First-principles data

## Zr3TaSe8, nanosheet
HSE03 results
electron work function: 5.11 eV

## Co5Ni2 (No. 12), (001) facet, 5.4 Å film
r2SCAN results
DOS within ~0.2 eV of EF: 0.789 states/eV per atom
spin polarization near the Fermi level: -63.78 %
largest local spin magnetic moment μ_spin: 2.164 Bohr magnetons

## Fr2GeAs2 (No. 72)
PET-MAD-S 1.6 (machine-learned potential) results
softest optical mode frequency at q = 0 (negative if unstable): 30.56 cm-1

## YAuBi2 (P4/mmm), neutral Y-on-Bi antisite, 32-atom cell
PBEsol results
DOS within ~0.4 eV of EF: 0.452 states/eV per atom

## CsRb2Au3SbAs (No. 160)
PBEsol results
directional harmonic mean hole mass ⟨1/mh*⟩⁻¹: 0.499 m₀
Hill shear modulus: 8.83 GPa
Young's modulus E in the Hill approximation: 23.12 GPa
highest Γ-point phonon frequency of the simulation cell: 218.7 cm-1
mixing enthalpy with respect to R-3m CsRb2Au3As2 and R-3m CsRb2Au3Sb2: 2.722 meV per atom
Poisson's ratio (Voigt–Reuss–Hill average): 0.309

## RhCo2Ni3Al6 (P4/mmm), neutral Ni vacancy (site 1 of 2), 48-atom cell
PBEsol results
DOS within ~0.4 eV of EF: 0.468 states/eV per atom
spin polarization near the Fermi level: 5.13 %
total spin magnetic moment of the cell: 3.097 Bohr magnetons
largest local spin magnetic moment μ_spin: 0.430 Bohr magnetons

## Ba3CaTe2Se2 (No. 65)
HSE06 results
calculated VBM–CBM gap: 2.43 eV

## Zn6S5Te (No. 146)
HSE12s results
calculated largest eigenvalue gap in the neighborhood of the Fermi level: 2.988 eV
calculated energy gap between occupied and unoccupied states: 2.988 eV

## CoPt4Pd (P4/mmm)
PBEsol results
DOS within ~0.4 eV of EF: 1.357 states/eV per atom
spin polarization near the Fermi level: -12.36 %
largest local spin magnetic moment μ_spin: 1.971 Bohr magnetons

## H8CdCuO4Cl4 (P-1)
LDA results
largest local spin magnetic moment μ_spin: 0.513 Bohr magnetons

## CsCl-type CaPd (Pm-3m), (110) surface, 7.4 Å film
HISS results
electron work function: 3.23 eV

## C15 ZrNi2
r2SCAN results
a-axis lattice constant: 6.915 Å
density ρ: 8.381 g/cm³
avg. NN distance rNN: 2.586 Å
mean Ni–neighbor distance (6 nearest neighbors): 2.445 Å
experiment: a = 6.915 Å (C15)

## Nb4ZnAlC2 (No. 187), C-site N, 1 in 8
HSE06 results
DOS within ~0.4 eV of EF: 0.361 states/eV per atom

## Ba2CdZnO2S2 (No. 156)
r²SCAN+rVV10 results
remark: doubtful
directional harmonic mean hole mass ⟨1/mh*⟩⁻¹: 0.729 m₀

## ordered Ga0.25Al0.75As (No. 8), neutral As vacancy (site 3 of 8), 32-atom cell, from the pure elements
r2SCAN results
formation energy: 4.28 eV

## Ti3Nb3GeSi2, (10-10)-oriented slab, about 12 Å thick (on the ordered crystal's own axes), with Pb for the outermost Si
optB88-vdW results
DOS within ~0.2 eV of EF: 0.819 states/eV per atom

## Pb3CdSeTe3 (Amm2), (010) surface, 8.8 Å film
PBEsol results
calculated VBM–CBM gap: 0.95 eV

## AuIn2SnBi (P3m1), (11-20) surface, 6.8 Å film
HSE06 results
remark: doubtful: it includes the strain energy of another functional's geometry
surface energy: 0.42 J/m^2

## Ba3Hf2MnO9 (P-3m1), neutral Li interstitial, 30-atom cell
r²SCAN+rVV10 results
total spin magnetic moment of the cell: 7 Bohr magnetons
largest local spin magnetic moment μ_spin: 3.397 Bohr magnetons

## cubic perovskite SrSiO3, Si-site Rh, 1 in 8
AM05 results
total spin magnetic moment of the cell: 1 Bohr magnetons
largest local spin magnetic moment μ_spin: 0.420 Bohr magnetons

## Ti2HgCl4 (No. 2), Cl-site Br (site 2 of 2), 1 in 16
HISS results
remark: doubtful: the cells may differ in a second way, such as a distortion that only some of them made, so their differences needn't come from the stated change
calculated largest eigenvalue gap in the neighborhood of the Fermi level: 0.913 eV
calculated energy gap between occupied and unoccupied states: 0.913 eV

## HfZnGa2 (No. 123), neutral Ga vacancy, 32-atom cell
PBEsol results
DOS within ~0.4 eV of EF: 0.269 states/eV per atom

## LaIr4B4 (No. 86), neutral Ir vacancy, 36-atom cell, from the pure elements
r²SCAN+SOC results
remark: doubtful: it includes the strain energy of another functional's geometry
formation energy: 2.41 eV

## YCuS2 (Pnma), (100) surface, 19.9 Å film
r2SCAN results
E_vac − E_VBM: 5.58 eV

## SnI2O6F2 (P21), sheet, 1 layer
HISS results
E_vac − E_VBM: 8.80 eV

## Zr2Rh2Ag (P4/mbm), (100) surface, 3.7 Å film
WC results
remark: doubtful: it includes the strain energy of another functional's geometry
surface energy: 2.09 J/m^2

## NbRh3 (No. 221), (311) facet, 3.5 Å film
LDA results
electron work function: 4.42 eV

## ordered Mg0.2Cd0.8O (No. 139)
PBEsol results
remark: without LO-TO splitting
highest Γ-point phonon frequency: 536 cm-1

## BaRuZnP (No. 129)
HSE06 results
DOS within ~0.2 eV of EF: 0.353 states/eV per atom

## MnRuRh2Ga2 (No. 8)
SevenNet-l3i5 (machine-learned potential) results
Hill shear modulus: 49.08 GPa
Young's modulus E in the Hill approximation: 136.1 GPa
highest Γ-point phonon frequency of the simulation cell: 229.3 cm-1
mixing enthalpy with respect to Cmmm MnRh3Ga2 and Cmmm MnRu3Ga2: -11.88 meV per atom
Poisson's ratio (Voigt–Reuss–Hill average): 0.387
vL (polycrystal): 5.160 km/s

## Ba4SrAu (No. 11)
HISS results
calculated VBM–CBM gap: 0.00 eV

## ordered ZnS0.25Te0.75 (No. 121), (100) facet, 5.9 Å film
HSE06 results
avg. NN distance rNN: 2.520 Å
distance between the top and bottom atomic planes of the slab: 3.746 Å
minimum nearest-neighbour distance: 2.408 Å